{"compound": "CaRh2GeP", "space_group": "I4mm, No. 107", "system": "(100)-oriented surface, thickness t = 6.0 Å", "method": "r²SCAN", "work function [eV]": 4.0}
{"compound": "Sn7Ge5Si4", "space_group": "P1, No. 1", "system": "neutral silicon-site vacancy (next to 1 Si and 3 Sn), relative to the pure elements, supercell of 32 atoms", "method": "r²SCAN", "remark": "doubtful: it includes the strain energy of another functional's geometry", "formation energy [eV]": 1.3}